[ωB97M-V//ωB97X-D3(BJ)] gas-phase dissociative ionization e⁻ + GaH(OtBu) → GaH + OtBu⁺ (rearranged) + 2 e⁻ (remark: not checked against measurements): 0 K thermochemical limit for the reaction = 8.15 eV
[ωB97M-V//ωB97X-D3(BJ)] SbOF + O⁺ + 2e⁻ channel in the electron ionization of gas-phase SbO2F (remark: not checked against measurements): 0 K thermochemical limit for the reaction = 15.70 eV
[PBE0-D3(BJ)//ωB97X-D3(BJ)] F-loss channel forming TaCl4⁻ in DEA to gaseous TaFCl4 (remark: not checked against measurements; a ground state's spin is unsure): 0 K thermochemical limit for the reaction = 3.45 eV
[ωB97M-V//ωB97X-D3(BJ)] gas-phase dissociative electron attachment e⁻ + SiHMe → SiH + CH3⁻ (remark: not checked against measurements): 0 K thermochemical limit for the reaction = 3.14 eV
[B2GP-PLYP-D3(BJ)//ωB97X-D3(BJ)] gas-phase dissociative electron attachment e⁻ + Cu(allyl)2 → Cu(allyl) + allyl⁻ (remark: not checked against measurements): 0 K thermochemical limit for the reaction = 0.97 eV
[PBE0-D3(BJ)//ωB97X-D3(BJ)] gas-phase ion-pair formation e⁻ + SiMe2(tBu) → SiMe2⁻ + tBu⁺ + e⁻ (remark: not checked against measurements): 0 K thermochemical limit for the reaction = 8.52 eV
[B2GP-PLYP-D3(BJ)//ωB97X-D3(BJ)] gas-phase dissociative ionization e⁻ + MoCp(NH2) → MoCp + NH2⁺ + 2 e⁻ (remark: not checked against measurements): 0 K thermochemical limit for the reaction = 15.50 eV
[B2GP-PLYP-D3(BJ)//ωB97X-D3(BJ)] the gas-phase dissociative electron attachment e⁻ + AlH(AsH3) → Al(AsH3) + H⁻ (remark: not checked against measurements; the neutral has a lower form): 0 K thermochemical limit for the reaction = 2.41 eV
[r2SCAN-D4//ωB97X-D3(BJ)] F-loss channel forming AlFI⁻ in DEA to gaseous AlF2I (remark: not checked against measurements): 0 K thermochemical limit for the reaction = 4.21 eV
[B2GP-PLYP-D3(BJ)//ωB97X-D3(BJ)] gas-phase Br⁺ formation via e⁻ + RuBr → Ru + Br⁺ + 2e⁻ (remark: not checked against measurements; an atom's spin-orbit lowering may be too small): 0 K thermochemical limit for the reaction = 14.91 eV
[CCSD(T)//ωB97X-D3(BJ)] dissociation of an isolated MoO2ClBr molecule into MoO2Br and Cl⁻ upon capture of a free electron (remark: not checked against measurements; some of this molecule's thresholds have a large triples correction): 0 K thermochemical limit for the reaction = 0.67 eV
[ωB97M-V//ωB97X-D3(BJ)] gas-phase dissociative electron attachment e⁻ + Sn(NMe2)3 → Sn(NMe2)2⁻ + NMe2 (remark: not checked against measurements): 0 K thermochemical limit for the reaction = 0.32 eV
[ωB97M-V//ωB97X-D3(BJ)] gas-phase dissociative ionization e⁻ + RuCp(allyl)(CO) → RuCp(allyl)⁺ + CO + 2 e⁻ (remark: not checked against measurements): 0 K thermochemical limit for the reaction = 8.63 eV
[ωB97M-V//ωB97X-D3(BJ)] the gas-phase dissociative ionization e⁻ + Ni(CO)3(NH3) → Ni(CO)2(NH3)⁺ + CO + 2 e⁻ (remark: not checked against measurements; far from the other functionals; the double hybrid and the other functionals disagree): 0 K thermochemical limit for the reaction = 7.26 eV
[B2GP-PLYP-D3(BJ)//ωB97X-D3(BJ)] gas-phase dissociative ionization e⁻ + Rh(iPr-amd) → Rh⁺ + iPr-amd + 2 e⁻, iPr-amd: N,N'-diisopropylacetamidinato (remark: not checked against measurements; a ground state's spin is unsure; an atom's spin-orbit lowering may be too small): 0 K thermochemical limit for the reaction = 10.55 eV
[B2GP-PLYP-D3(BJ)//ωB97X-D3(BJ)] the gas-phase dissociative ionization e⁻ + GaMe2(nBu) → GaMe(nBu) + CH3⁺ + 2 e⁻ (remark: not checked against measurements): 0 K thermochemical limit for the reaction = 12.95 eV
[PBE0-D3(BJ)//ωB97X-D3(BJ)] gas-phase ion-pair formation e⁻ + MoCl4(NCMe)2 → MoCl4(NCMe)⁻ + MeCN⁺ + e⁻, NCMe: acetonitrile (remark: not checked against measurements): 0 K thermochemical limit for the reaction = 9.97 eV
[CCSD(T)//ωB97X-D3(BJ)] gas-phase S⁺ formation via e⁻ + VS → V + S⁺ + 2e⁻ (remark: not checked against measurements; some of this molecule's thresholds have a large triples correction; a ground state's spin is unsure): 0 K thermochemical limit for the reaction = 14.59 eV
[B2GP-PLYP-D3(BJ)//ωB97X-D3(BJ)] NH2⁻ formation from SnH(NH2)3 by gas-phase DEA with loss of neutral SnH(NH2)2 (remark: not checked against measurements): 0 K thermochemical limit for the reaction = 2.47 eV
[CCSD(T)//ωB97X-D3(BJ)] the gas-phase dissociative electron attachment e⁻ + IrHCl → IrCl + H⁻ (remark: not checked against measurements): 0 K thermochemical limit for the reaction = 2.20 eV
[ωB97M-V//ωB97X-D3(BJ)] gas-phase dissociative ionization e⁻ + GaCpMe2 → GaMe2⁺ + Cp + 2 e⁻ (remark: not checked against measurements): 0 K thermochemical limit for the reaction = 8.80 eV
[PBE0-D3(BJ)//ωB97X-D3(BJ)] the gas-phase dissociative ionization e⁻ + AlH2(OH) → AlH2 + OH⁺ + 2 e⁻ (remark: not checked against measurements): 0 K thermochemical limit for the reaction = 18.25 eV
[PBE0-D3(BJ)//ωB97X-D3(BJ)] breakup of a free Cr(PF3) molecule into atomic chromium and PF3⁻ on electron capture (remark: not checked against measurements): 0 K thermochemical limit for the reaction = 0.32 eV
[PBE0-D3(BJ)//ωB97X-D3(BJ)] gas-phase dissociative ionization e⁻ + ZnMe(dmae) → Zn(dmae) + CH3⁺ + 2 e⁻, dmae: 2-dimethylaminoethoxo (remark: not checked against measurements): 0 K thermochemical limit for the reaction = 13.09 eV
[ωB97M-V//ωB97X-D3(BJ)] OH⁻ formation from GaH(OH) by gas-phase DEA with loss of neutral GaH (remark: not checked against measurements): 0 K thermochemical limit for the reaction = 1.14 eV
[B2GP-PLYP-D3(BJ)//ωB97X-D3(BJ)] H-loss channel forming B(PH3)⁻ in DEA to gaseous BH(PH3) (remark: not checked against measurements): 0 K thermochemical limit for the reaction = 3.22 eV
[ωB97M-V//ωB97X-D3(BJ)] gas-phase ion-pair formation e⁻ + MoO2(Me-amd)2 → MoO2(Me-amd)⁺ + Me-amd⁻ + e⁻, Me-amd: N,N'-dimethylacetamidinato (remark: not checked against measurements): 0 K thermochemical limit for the reaction = 8.46 eV
[ωB97M-V//ωB97X-D3(BJ)] gas-phase ion-pair formation e⁻ + InH3(OMe2) → InH2(OMe2)⁺ + H⁻ + e⁻ (remark: not checked against measurements): 0 K thermochemical limit for the reaction = 7.93 eV
[ωB97M-V//ωB97X-D3(BJ)] gas-phase dissociative ionization e⁻ + SnMe3F → SnMe3 + F⁺ + 2 e⁻ (remark: not checked against measurements): 0 K thermochemical limit for the reaction = 22.77 eV
[B2GP-PLYP-D3(BJ)//ωB97X-D3(BJ)] gas-phase ion-pair dissociation e⁻ + SiHClBr2 → SiHClBr⁺ + Br⁻ + e⁻ (remark: not checked against measurements): 0 K thermochemical limit for the reaction = 8.31 eV
[r2SCAN-D4//ωB97X-D3(BJ)] gas-phase ion-pair formation e⁻ + CF2=CFCH=CH2 → CH2CHCCF2⁺ + F⁻ + e⁻, parent molecule: 1,1,2-trifluoro-1,3-butadiene (remark: not checked against measurements): 0 K thermochemical limit for the reaction = 10.10 eV
[B2GP-PLYP-D3(BJ)//ωB97X-D3(BJ)] gas-phase ion-pair formation e⁻ + InMe2(CH2Ph) → InMe(CH2Ph)⁺ + CH3⁻ + e⁻ (remark: not checked against measurements): 0 K thermochemical limit for the reaction = 8.35 eV